Computed values

formula & space group & system & method & remark & ν_res, lowest resonant scattering frequency of phonons, sharp or broad, from phase shifts [THz] \\
\hline
4H-SiC & P63mc & Na on Si's site, 4H polytype, quasi-cubic (k) Si site, charge -3 & HSE06 (partly with r2SCAN force constants) + T-matrix & not checked against measurements; the defect's scattering is probably a little low; a charged defect's resonance can depend on the cell's size; from a small supercell, whose images affect the defect strongly & 6.1 \\
ZnTe & F-43m, #216 & point defect N_Te, q = -1 & PBEsol (partly with r2SCAN force constants) + T-matrix & not checked against measurements; the defect's scattering is probably a little low; a charged defect's resonance can depend on the cell's size & 2.3 \\
zinc-blende GeSi & - & point defect Ni_Ge, ordered host, defect in charge state 0 & PBEsol (partly with r2SCAN force constants) + T-matrix & not checked against measurements; rough, as its electronic state depends on the k-points; the real, disordered material conducts heat much less well; the force constants are rough & 1.3 \\
diamond cubic Si & - & point defect C_Si, neutral charge state & PBEsol (partly with r2SCAN force constants) + T-matrix & not checked against measurements & 6.5 \\
cubic diamond (C) & - & point defect Te_C, q = +2 & PBEsol (partly with r2SCAN force constants) + T-matrix & not checked against measurements; from a small supercell, whose images affect the defect strongly & 6.5 \\
zinc-blende GaP & - & point defect H_P, charge state +2, H relaxed off-center & HSE06 (partly with r2SCAN force constants) + T-matrix & not checked against measurements; the defect's scattering is probably a little low; a charged defect's resonance can depend on the cell's size; rough, as an atom is too loosely held to be harmonic & 2.6 \\
α-Al$_{2}$O$_{3}$ & - & bismuth on the aluminum site, charge-neutral & r2SCAN + T-matrix & not checked against measurements & 2.9 \\
zinc-blende BP & - & point defect Mg_i, q = +2 & r2SCAN + T-matrix & not checked against measurements & 11 \\
zinc-blende GaAs & F-43m & C on As's site, charge -1 & r2SCAN + T-matrix & not checked against measurements; the defect's scattering is probably a little low; a charged defect's resonance can depend on the cell's size & 3.5 \\
zinc-blende InAs & F-43m & Ga on In's site, neutral & r2SCAN + T-matrix & not checked against measurements; the host's gap nearly or wholly closes in this functional & 2.4 \\
wurtzite ZnO & P63mc & Ta on Zn's site, charge +3 & r2SCAN + T-matrix & not checked against measurements; the defect's scattering is probably a little low; a charged defect's resonance can depend on the cell's size & 1.2 \\
BN & F-43m, #216 & point defect C_i, defect charge +1, spin magnetic moment 1 μ_B & r2SCAN + T-matrix & not checked against measurements; the defect's scattering is probably a little low; a charged defect's resonance can depend on the cell's size; leaves out scattering by the defect's spin or reorientation & 11 \\
monoclinic Ga2O3 & - & point defect Li_Ga, tetrahedrally coordinated Ga site, charge state -2 & PBEsol (partly with r2SCAN force constants) + T-matrix & not checked against measurements; the defect's scattering is probably a little low; a charged defect's resonance can depend on the cell's size; the change in the bonds probably reaches beyond the atoms calculated & 5.1 \\
cubic BAs & F-43m, #216 & point defect Cl_i, q = +1 & r2SCAN + T-matrix & not checked against measurements; rough, as an atom is too loosely held to be harmonic & 1.9 \\
ZnInGaO4 & R3m, #160 & point defect Pb_Ga, ordered structure, +1 charge state & r2SCAN + T-matrix & not checked against measurements; the defect's scattering is probably a little low; a charged defect's resonance can depend on the cell's size; the real, disordered material conducts heat much less well & 2.3 \\
monoclinic HfO2 & P21/c & Sn on Hf's site, charge -2 & r2SCAN + T-matrix & not checked against measurements; the defect's scattering is probably a little low; a charged defect's resonance can depend on the cell's size; the host's anharmonic force constants fit less well than usual & 5.6 \\